First-principles data

Q: What does HSE06 give for a palladium atom occupying a platinum lattice site (next to 6 Ag and 6 Pt) in Ag2Pt7 (space group P-31m) (1/21 substitution)?
A: The DOS near EF (about ±0.4 eV) is 0.727 states/eV per atom.

Task: estimate the LDA result for AuBaGe (space group P213).
Answer: DOS near EF (about ±0.4 eV) 0.496 states/eV per atom

Task: estimate the r2SCAN+rVV10 result for a silver atom occupying a nickel lattice site (12-fold site) in Ni5TiSi (space group P4/mmm) (1/20 substitution).
Answer: DOS near EF (about ±0.4 eV) 0.512 states/eV per atom

Q: What does HSE06 give for FeMnGe (space group Pnma)?
A: The DOS near EF (about ±0.4 eV) is 0.283 states/eV per atom, the spin polarization near EF is -3.31 % and the maximum atom-resolved spin moment is 3.605 μB.

Task: estimate the HSE06 result for Ba4BiSe2 (space group I41/amd) (remark: doubtful: the average over energy may be far from the value at the Fermi level itself, and can even change the other way).
Answer: DOS near EF (about ±0.4 eV) 0.570 states/eV per atom

Q: What does r2SCAN give for a ruthenium atom occupying a rhodium lattice site (site 1 of 3) in Rh4LaSr2Sb3 (space group C222) (1/12 substitution)?
A: The DOS near EF (about ±0.4 eV) is 0.567 states/eV per atom.

Task: estimate the PBEsol result for Cu substituting for Ni in Zr2NiGe2 (space group C2/m) (1 in 6).
Answer: DOS near EF (about ±0.4 eV) 0.518 states/eV per atom

Q: What does PBEsol give for Cs4K3RbCd8Sb4As4 (space group P1)?
A: The DOS near EF (about ±0.4 eV) is 0.087 states/eV per atom and the CsRbCd2SbAs–CsKCd2SbAs mixing energy (P1 endmembers as reference) is -0.064 meV per atom.

Task: estimate the PBEsol result for a neutral In vacancy (next to 4 Ca and 8 In) in Ca2AgIn5 (space group I4/mmm) (32-atom cell).
Answer: DOS near EF (about ±0.4 eV) 0.504 states/eV per atom

Task: estimate the MS1 result for CuRh4Hf5 (space group P4/mmm).
Answer: DOS near EF (about ±0.4 eV) 0.770 states/eV per atom

Q: What does PBEsol give for a calcium atom occupying an yttrium lattice site in ScYB4 (space group P6/mmm) (1/9 substitution)?
A: The DOS near EF (about ±0.4 eV) is 0.313 states/eV per atom.

Q: What does r2SCAN give for a neutral arsenic antisite on the yttrium site in ZrYAs (space group I4/mmm) (simulation box of 30 atoms)?
A: The DOS near EF (about ±0.4 eV) is 0.759 states/eV per atom.

Q: What does PBEsol give for a hafnium atom occupying a tantalum lattice site in Mo5Ta4 (space group I4/mmm) (1/12 substitution)?
A: The DOS near EF (about ±0.4 eV) is 0.692 states/eV per atom.

Q: What does r2SCAN+rVV10 give for Pt substituting for Fe in FeNi6Ge (space group P4/mmm) (1 in 4)?
A: The DOS near EF (about ±0.4 eV) is 0.714 states/eV per atom, the spin polarization near EF is -48.94 %, the net spin magnetic moment per cell is 22.12 μB and the maximum atom-resolved spin moment is 3.263 μB.

Q: What does r2SCAN+SOC give for TiRh5As (space group P4/mmm)?
A: The DOS near EF (about ±0.4 eV) is 0.750 states/eV per atom.

Q: What does HSE06 give for a neutral germanium monovacancy (site 1 of 3) in Cr6ZrGe6 (space group P6/mmm) (simulation box of 39 atoms)?
A: The DOS near EF (about ±0.4 eV) is 0.437 states/eV per atom.

Task: estimate the HSEsol result for a tantalum atom occupying a hafnium lattice site (site 2 of 3) in InTiHf3 (space group Cmcm) (dopant: Ta, 16.7%).
Answer: DOS near EF (about ±0.4 eV) 0.617 states/eV per atom

Task: estimate the GAM result for Ge3Bi2S6 (space group Cm).
Answer: DOS near EF (about ±0.4 eV) 0.203 states/eV per atom

Q: What does PBEsol give for a neutral cobalt antisite on the hafnium site in Ni4CoHf (space group F-43m) (simulation box of 24 atoms)?
A: The DOS near EF (about ±0.4 eV) is 1.337 states/eV per atom, the spin polarization near EF is -49.73 %, the net spin magnetic moment per cell is 13.16 μB and the maximum atom-resolved spin moment is 1.846 μB.

Task: estimate the PBEsol result for a hafnium atom occupying a zirconium lattice site in IrV3Zr2 (space group P63/mmc) (dopant: Hf, 8.33%).
Answer: DOS near EF (about ±0.4 eV) 1.042 states/eV per atom

Q: What does PBEsol give for a carbon atom occupying a nitrogen lattice site (next to 1 In and 3 Zn) in In2Zn3Ge3N8 (space group Cmm2) (1/16 substitution)?
A: The DOS near EF (about ±0.4 eV) is 0.106 states/eV per atom.

Task: estimate the HSE06 result for Cu3Ag3Sn2Sb2 (space group Pm) (remark: doubtful).
Answer: DOS near EF (about ±0.4 eV) 0.312 states/eV per atom

Q: What does r2SCAN give for Mn substituting for V in Ti3VC2 (space group P63/mmc) (1 in 8) (remark: doubtful: the cells may differ in a second way, such as a distortion that only some of them made, so their differences needn't come from the stated change)?
A: The DOS near EF (about ±0.4 eV) is 0.529 states/eV per atom.

Task: estimate the SG4 result for Al7Au2Sr3 (space group C2/m).
Answer: DOS near EF (about ±0.4 eV) 0.426 states/eV per atom